First-principles data

O vacancy with added 2 H near the interface of HfO2 on Si(001), 0.3 Å into the amorphous HfO2 from interface 1, the upper (001) face of Si against HfO2 by hybrid DFT (HSE06) (remark: one site in one model; the passivant doesn't stay bonded at the defect; its depth differs with its charge) → net spin moment (charge state +2) 0.00 μB
bare W(110), reaction [C2H3O2]* + HfCl4 → Cl* + [C2H3O2]HfCl3* at a full inhibitor layer of acetic acid (bound by AcOH → C2H3O2* + ½ H2; 7.4 per nm²), 1.48 nm² cell, gas at 10 Pa by transition-state theory on rev-vdW-DF2//r2SCAN+rVV10 (remark: not checked against measurements; a chelated product may be lower; an unconfirmed saddle; with estimated vibrations) → log10 of the net rate per site in s⁻¹, ignoring competing reactions (150 °C) -28.0, log10 of the net rate per site in s⁻¹, ignoring competing reactions (250 °C) -22.9, log10 of the net rate per site in s⁻¹, ignoring competing reactions (350 °C) -19.4
non-crystalline Ga-Zn oxide of metal composition Ga:Zn = 2:1, O atom (bonded to 2 Ga and 2 Zn; to 1 Ga and 2 Zn without the defect; 3.93 Å from the defect) at interstitial H (charge -1; as H on metal; nearest metals Zn at 1.7 Å, Zn at 1.8 Å, Zn at 1.9 Å, Ga at 3.1 Å and Ga at 3.5 Å) by DFT (r2SCAN) (remark: not checked against measurements; a learned potential made the glass; usually not the lowest form at this charge; includes a lasting rearrangement of the glass; without the cell's charged background, about 0.2 eV higher per unit of positive charge; with the core hole its sign may differ) → initial-state O 1s binding-energy shift (relative to its element's mean in the defect-free film) -0.01 eV, initial-state O 1s binding-energy shift (relative to the same atom without the defect) 0.49 eV
second transition state in the aqueous cleavage of the Si-O bond of Si(OH)3-OSiH3 (a cluster model of SiO2) by water (helped by NH4⁺), 3 further explicit waters, etchant at 1 mol/L, associative path; at this point: H transfer by B3LYP-D4/C-PCM → Si-O distance (bond to the leaving group) 1.862 Å, magnitude of the imaginary frequency 574 cm-1